First-principles data

orthorhombic CoTaB₃ in Cmcm, (010) slab, no spin by r²SCAN => work function Φ 4.95 eV
trigonal Au₂Pd in P3̄m1, (0001) slab by r²SCAN => work function Φ 5.14 eV